Simulation summary

When Cr2InGaO8 (Imm2) (on the lattice of Mo2InGaO8) is calculated with HISS (remark: doubtful: the cell isn't fully relaxed), the total magnetic moment per atom is 0.17 Bohr magnetons per atom.

We ran LDA on tetragonal TiCoNiAl<sub>3</sub> (I4/mmm) and found that its total magnetic moment per atom is 0.00 Bohr magnetons per atom.

We ran r2SCAN+rVV10 on tetragonal RhNi<sub>2</sub>Sn (P4/mmm) and found that its total magnetic moment per atom is 0.25 Bohr magnetons per atom.

We ran rev-vdW-DF2+U on thortveitite-type Co<sub>2</sub>P<sub>2</sub>O<sub>7</sub> and found that its total magnetic moment per atom is 0.54 Bohr magnetons per atom.

When trigonal YTiAu<sub>2</sub>Ge<sub>2</sub> (P3m1) (at the lattice parameters of YScAu<sub>2</sub>Ge<sub>2</sub>) is calculated with PBEsol, the total magnetic moment per atom is 0.17 Bohr magnetons per atom.

We ran PBEsol on orthorhombic ZnVO<sub>3</sub> (Cmcm) and found that its total magnetic moment per atom is 0.20 Bohr magnetons per atom.

We ran HSE06 on Co2Fe3 (C2/m) (-1.2% biaxial strain in the (001) plane) and found that its total magnetic moment per atom is 2.61 Bohr magnetons per atom.

We ran LDA+SOC on monoclinic Ta<sub>10</sub>CoIr (C2/m) and found that its total magnetic moment per atom is 0.03 Bohr magnetons per atom.

When L12 Mn3Ge (Pm-3m) (+2.4% uniaxial strain along [001], other dimensions held) is calculated with LAK, the total magnetic moment per atom is 2.98 Bohr magnetons per atom. When unstrained Mn3Ge (D0_22, I4/mmm) is measured, the saturation moment per atom is 0.23 μB (298 K, composition Mn3.4Ge).

We ran LDA on monoclinic Cd<sub>2</sub>MnI<sub>5</sub>Cl (Cm) (under uniaxial strain of -3% in the [100] direction) and found that its total magnetic moment per atom is 0.56 Bohr magnetons per atom.

We ran r2SCAN on rhombohedral NaMoCl<sub>6</sub> (R-3) (under uniaxial strain of +2% in the [0001] direction) and found that its total magnetic moment per atom is 0.12 Bohr magnetons per atom.

We ran HSE06 on tetragonal Fe<sub>2</sub>CoPtNi<sub>2</sub> (P4mm) ((110) biaxial strain, ε = -0.8%) (remark: doubtful: it relaxed to a cell whose proportions differ from the given one's by over 8%) and found that its total magnetic moment per atom is 1.76 Bohr magnetons per atom.

When Mn2Ge (P63/mmc) (+4.5% shear strain between [0001] and [11-20]) is calculated with OFR2, the total magnetic moment per atom is 1.46 Bohr magnetons per atom.

When CrC (Fm-3m) is calculated with r2SCAN+SOC, the total magnetic moment per atom is 0.95 Bohr magnetons per atom.

We ran LDA+U on ThCr2Si2-type GdIr<sub>2</sub>Si<sub>2</sub> ((001) biaxial strain, ε = +2%) and found that its total magnetic moment per atom is 0.00 Bohr magnetons per atom.

We ran PBEsol+U+SOC on tetragonal GdZn<sub>2</sub>Al<sub>2</sub> (I4/mmm) and found that its total magnetic moment per atom is 1.42 Bohr magnetons per atom.